* CaZn2 (Imma), (031) surface: DFT-r2SCAN surface energy 0.93 J/m2
* Zr(0001) on KCl(001) (rock salt structure): r2SCAN+rVV10 interfacial separation 3.04 angstrom
* Zn$_2$Sn$_2$AsP$_3$ (C2): DFT-r2SCAN K$_0$ 71 GPa
* Cu$_3$ScSe$_3$ (R$\bar{3}$): DFT-r2SCAN modulus of rigidity 33 GPa, Young's modulus of elasticity 86 GPa
* Zn$_x$Cd$_{1-x}$Se (x = 0.375)/Zn$_{0.4375}$Cd$_{0.4375}$Mg$_{0.125}$Se interface on a (001) InP substrate: HSE06+SOC conduction-band edge of Zn$_{0.4375}$Cd$_{0.4375}$Mg$_{0.125}$Se above that of Zn$_{0.375}$Cd$_{0.625}$Se 0.198 eV, valence-band edge of Zn$_{0.375}$Cd$_{0.625}$Se above that of Zn$_{0.4375}$Cd$_{0.4375}$Mg$_{0.125}$Se 0.119 eV, calculated band gap E$_g$ of Zn$_{0.375}$Cd$_{0.625}$Se 1.62 eV, calculated band gap E$_g$ of Zn$_{0.4375}$Cd$_{0.4375}$Mg$_{0.125}$Se 1.94 eV
* C2/m BiS2(10-1) on P21/c Ba2TiO4(001): r2SCAN+rVV10 with HSE06 band edges valence-band edge of BiS$_2$ above that of Ba$_2$TiO$_4$ 1.89 eV, conduction-band edge of BiS$_2$ above that of Ba$_2$TiO$_4$ -2.45 eV
* MoSi2-type TaNi$_2$(001)/rhombohedral AgScO$_2$(01$\bar{1}$2) interface: r2SCAN+rVV10 (remark: this method failed a lab check: work of separation) work of separation W$_{sep}$ 2.57 J/m2
* film of rhombohedral MoS$_2$(0001) on cubic ZrOS(110): r2SCAN+rVV10 with HSE06 band edges valence-band edge of MoS$_2$ above that of ZrOS 1.03 eV, conduction-band edge of MoS$_2$ above that of ZrOS -1.04 eV
* P42/mnm MnF2(100) on Fd-3m Si(111): r2SCAN+rVV10 minimum atom–atom distance between film and substrate 1.69 angstrom
* Sc$_2$MgGa$_2$ (P4/mbm), (310) face: DFT-r2SCAN surface energy 1.38 J/m2
* P63/mmc BN(0001) on I4/mmm Ba2SnO4(001): r2SCAN+rVV10 work of separation W$_{sep}$ 0.408 J/m2, minimum atom–atom distance between film and substrate 2.99 angstrom, interface dipole barrier 0.00134 eV
* tetragonal FePt(100)/α-SrTa$_2$O$_6$(100) interface: r2SCAN+rVV10 (remark: this method failed a lab check: work of separation) work of separation W$_{sep}$ 1.08 J/m2
* film of orthorhombic Ca$_2$Sn(001) on tetragonal Si$_3$Ge(110) [diamond structure (100)]: r2SCAN+rVV10 with HSE06 band edges valence-band edge of Ca$_2$Sn above that of Si$_3$Ge 0.333 eV, conduction-band edge of Ca$_2$Sn above that of Si$_3$Ge -0.112 eV
* P63/mmc PdTe(0001) on P42/nmc ZrO2(101): r2SCAN+rVV10 with HSE06 band edges (remark: this method failed a lab check: a barrier's change between two metals on one substrate) Φ$_{Bn}$ 2.10 eV, Φ$_{Bp}$ 3.59 eV
* cubic LuRh$_2$(110)/rhombohedral LaSb$_5$O$_{12}$(10$\bar{1}$4) interface: r2SCAN+rVV10 with HSE06 band edges (remark: this method failed a lab check: a barrier's change between two metals on one substrate) Φ$_{Bn}$ 0.966 eV, Φ$_{Bp}$ 3.74 eV
* fcc Au(111)/trigonal PtS$_2$(0001) interface: r2SCAN+rVV10 with HSE06 band edges (remark: this method failed a lab check: a barrier's change between two metals on one substrate) Φ$_{Bn}$ 0.460 eV, Φ$_{Bp}$ 0.740 eV